Compound	Space group	Case	Method	Result
rock-salt HfN	-	-	HSE	density of states N(E) averaged over approximately E_F ± 0.4 eV 0.260 states/eV per atom
orthorhombic RhWNb14	Cmmm, orthorhombic	-	r²SCAN+SOC	density of states N(E) averaged over approximately E_F ± 0.4 eV 1.039 states/eV per atom
tetragonal In3S4	I4_1/amd, tetragonal	-	rev-vdW-DF2	density of states N(E) averaged over approximately E_F ± 0.4 eV 0.324 states/eV per atom
tetragonal RhWNb6	I4/mmm, tetragonal	-	r²SCAN+SOC	density of states N(E) averaged over approximately E_F ± 0.4 eV 0.742 states/eV per atom
orthorhombic Al7NiTi4	Immm, orthorhombic	B_i^{0}, 36 atoms per supercell	GGA-PBEsol	density of states N(E) averaged over approximately E_F ± 0.4 eV 0.531 states/eV per atom
Ti2GaC MAX phase	P63/mmc	-	GGA-PBEsol	density of states N(E) averaged over approximately E_F ± 0.4 eV 0.382 states/eV per atom
shandite-type Tl2Pd3S2	-	V_S^{0}, 28 atoms per supercell	GGA-PBEsol	density of states N(E) averaged over approximately E_F ± 0.4 eV 0.545 states/eV per atom
tetragonal AuLa2Sb4	P-4m2, tetragonal	-	HSE12s	density of states N(E) averaged over approximately E_F ± 0.4 eV 0.346 states/eV per atom
tetragonal Ag2MgAsS4	I-4, tetragonal	-	MS0	density of states N(E) averaged over approximately E_F ± 0.4 eV 0.305 states/eV per atom
CaNbO3	R3c	-	HSE	density of states N(E) averaged over approximately E_F ± 0.4 eV 0.258 states/eV per atom
tetragonal Ni9Co2Rh	P4/mmm, tetragonal	-	r²SCAN	density of states N(E) averaged over approximately E_F ± 0.4 eV 1.078 states/eV per atom; spin polarization near E_F -70.68 %; largest single-site spin moment (m_max) 2.051 μ_B
orthorhombic Ga2InPd8	Immm, orthorhombic	-	mBEEF	density of states N(E) averaged over approximately E_F ± 0.4 eV 0.418 states/eV per atom
tetragonal Co2SrC2	I4/mmm, tetragonal	Mn_Co, 1-in-10 replacement	mBEEF	density of states N(E) averaged over approximately E_F ± 0.4 eV 0.344 states/eV per atom
Ca4MgAu	F-43m	Li substituting for Mg, 1 in 4	BEEF-vdW	density of states N(E) averaged over approximately E_F ± 0.4 eV 0.944 states/eV per atom
C11b AlCr2	-	Cd_Al, 1-in-9 replacement	optB88-vdW	density of states N(E) averaged over approximately E_F ± 0.4 eV 0.792 states/eV per atom
Ag14SnGe	Amm2	-	GGA-PBEsol	density of states N(E) averaged over approximately E_F ± 0.4 eV 0.294 states/eV per atom